When KPtSb (space group P-6m2) is calculated with DFT (r2SCAN), the magnetic moment is 0.00 μB/atom. When WAs2Te2 (space group P3m1) is calculated with r2SCAN+D4, the magnetic moment is 0.00 μB/atom. When ZrBeSi (space group P-6m2) is calculated with DFT (PBE), the magnetic moment is 0.00 μB/atom. We ran hybrid DFT (HSE06) on CaTaO2N (space group Cc) and found that its magnetic moment is 0.00 μB/atom. When La2Pt3Ge (space group P6_3/mmc) is calculated with DFT (r2SCAN), the magnetic moment is 0.00 μB/atom. When Mn3FeBeB3 (space group Pm) is calculated with DFT (r2SCAN), the magnetic moment is 1.04 μB/atom. When ZrSi2N4 (space group Imma) is calculated with DFT (PBE), the magnetic moment is 0.00 μB/atom. When LuAlO3 (space group Imma) is calculated with DFT (r2SCAN), the magnetic moment is 0.00 μB/atom.